With DFT-r2SCAN, we obtain for WMoSrS6 [C2, monoclinic] a ρ_calc of 4.343 g/cc, a mean distance to the closest neighbouring atom of 2.395 angstrom, a mean bond length at the W site for 7-fold coordination of 2.463 angstrom and a mean bond length at the Mo site for 7-fold coordination of 2.472 angstrom.
Calculations on a (10-10)-oriented B8 aluminum phosphide surface (9.3 Å slab) with r2SCAN+rVV10 yield an E_vac − E_F of 5.9 eV.